DFT results

N at the coincidence interface of Cu(111) with N-terminated wurtzite AlN(000-1) (one solute atom per 0.72 nm², matched at 13:9 surface cells, rotated by 13.9°, AlN strained by -2.2% and -2.2%) was studied in r2SCAN (remark: not checked against measurements; an idealized interface, with no sites tried inside the AlN; the cell's two interfaces act on each other across the thin layer; the fracture surfaces are metastable; the conductor would break within itself first), where its free-surface segregation energy from an interstitial site in bulk Cu (negative if bound) (solute on the Cu fracture surface) equals -0.95 eV.